At the r2SCAN ΔSCF on r2SCAN+rVV10 geometries level, a surface N atom (bonded to 3 H and Hf; 1.0 Å above the adsorbate-free surface's top heavy atom) beside reacted H2O (split into OH (on Hf) and H (on N)) on aminated monoclinic HfO2(001) (bridging NH2: 3.8 nm⁻², bridging OH: 3.8 nm⁻²) (coverage 0.95 × 10¹⁴ cm⁻²) (remark: its lab check passed, but had no case like this; the surface is metastable, as it has a lower form; other products may be lower) shows a N 1s core ionization energy (relative to the vacuum level of the surface with no adsorbate, calibrated using one experimental peak) of 405.10 eV.
According to PBEsol ΔSCF on r2SCAN+rVV10 geometries, an N atom (in C8H18N2W; bonded to C and W) of the adsorbed product of the step O-H* + O-W(NtBu)2(NMe2)* → (O)2W(NtBu)2* + HNMe2 (earlier: W(NtBu)2(NMe2)2 binds at O-H and loses NMe2 as HNMe2) on InGaZnO4 (amorphous, 6.9 surface OH per nm²) (coverage 0.86 × 10¹⁴ cm⁻²) (remark: its lab check passed, but had no case like this; one small patch, and a learned potential made the glass; the surface is metastable, as it has a lower form; the product may have lower forms) has a N 1s core ionization energy (relative to the vacuum level of the surface with no adsorbate, calibrated using one experimental peak) of 402.11 eV.
According to HSE06 ΔSCF on r2SCAN+rVV10 geometries, an N atom (bonded to 3 H, and to Si of the surface; donating an H bond to F) of intact adsorbed NH3 on SiO2 (amorphous, 4.1 surface F per nm²) (coverage 0.69 × 10¹⁴ cm⁻²) (remark: its lab check passed, but had no case like this; one small patch, and a learned potential made the glass; the surface is metastable, as it has a lower form) has a N 1s core ionization energy (relative to the vacuum level of the surface with no adsorbate, calibrated using one experimental peak) of 407.42 eV.
At the PBEsol ΔSCF on r2SCAN+rVV10 geometries level, an N atom (bonded to 2 C and Si, and to Si of the surface; N-C 1.49 to 1.51 Å, N-Si 2.13 Å, N-surface Si 1.81 Å) of intact adsorbed SiH2(NEt2)2 on bare β-Si3N4(0001) (coverage 0.67 per nm²) (remark: its lab check passed, but had no case like this; the surface is metastable, as it has a lower form; partly dissociated, with a bond stretched by over 18%; at best metastable, as a reacted form is lower) shows a N 1s core ionization energy (relative to the vacuum level of the surface with no adsorbate, calibrated using one experimental peak) of 404.82 eV and a N 1s BE shift from the substrate signal of 2.00 eV.
At the RPBE ΔSCF on r2SCAN+rVV10 geometries level, an N atom (bonded to H, and to 3 Rh of the surface) of intact adsorbed NH on bare Rh(111) (coverage 1.01 per nm²) shows an EB(N 1s) (EF = 0, calibrated to one experimental line) of 397.72 eV.
At the RPBE ΔSCF on r2SCAN+rVV10 geometries level, a surface N atom (bonded to 4 Ta, and to Al of the adsorbate; 0.2 Å above the adsorbate-free surface's top heavy atom) beside intact adsorbed AlEt3 on distorted form of the adsorbate-free c-TaN(100) surface (coverage 0.65 × 10¹⁴ cm⁻²) (remark: its lab check passed, but had no case like this; the thin slab distorts; the surface is metastable, as it has a lower form; the slab is probably too thin, so it may be 0.4 eV off) shows an EB(N 1s) (EF = 0, calibrated to one experimental line) of 397.78 eV and a N 1s BE shift from the substrate signal of -0.67 eV.
At the HSE06 ΔSCF on r2SCAN+rVV10 geometries level, an N atom (in C9H24HfN3; bonded to 2 C and Hf, and to Zr of the surface) of the adsorbed product of the step O-H* + Hf(NEtMe)4 → O-Hf(NEtMe)3* + HNEtMe on (-111) face of monoclinic-phase ZrO2 hydroxylated to 2.3 terminal and 2.3 bridging OH nm⁻² with 2.3 coadsorbed H2O nm⁻² (coverage 0.75 × 10¹⁴ cm⁻²) (remark: its lab check passed, but had no case like this; the product may have lower forms) shows a N 1s core ionization energy (relative to the vacuum level of the surface with no adsorbate, calibrated using one experimental peak) of 402.58 eV.
According to HSE06 ΔSCF on r2SCAN+rVV10 geometries, a surface N atom (bonded to 3 H and Al; donating an H bond to N, donating an H bond to O; 0.1 Å above the adsorbate-free surface's top heavy atom) beside reacted acetylacetone (enol) (split into C5H7O2 (with no bond to the surface) and H (on N)) on AlN(10-10) slab with each top Al terminated by a single NH2 and each top N by a single H (coverage 1.08 × 10¹⁴ cm⁻²) (remark: its lab check passed, but had no case like this; other products may be lower) has a N 1s core ionization energy (relative to the vacuum level of the surface with no adsorbate, calibrated using one experimental peak) of 404.10 eV and a N 1s BE shift from the substrate signal of 3.17 eV.